| crystal | symmetry | system | method | remark | c44 [GPa] | Poisson's ratio (Hill) | longitudinal wave velocity of the polycrystalline aggregate [km s⁻¹] | aggregate shear-wave velocity V_S [km s⁻¹] | Debye temperature Θ_D from the average sound velocity [K] |
|---|---|---|---|---|---|---|---|---|---|
| Pd2 Si2 Y1 | I4/mmm | on the lattice of YNi2Si2 | PET-MAD-S 1.6 (machine-learned potential) | - | 119.4 | 0.335 | 6.513 | 3.243 | 441.4 |
| tetragonal PdO | P4_2/mmc | - | PBEsol | - | 28.58 | 0.407 | 5.296 | 2.093 | 306.1 |
| Hf4 N5 Zr1 | I4/m | - | MACE-MPA-0 (machine-learned potential) | - | 104.9 | 0.299 | 6.008 | 3.219 | 470.6 |
| Mn1 Sn1 Te3 | R3 | - | MACE-MPA-0 (machine-learned potential) | doubtful: it relaxed to a cell whose proportions differ from the given one's by over 8% | 10.81 | 0.285 | 2.508 | 1.375 | 145.9 |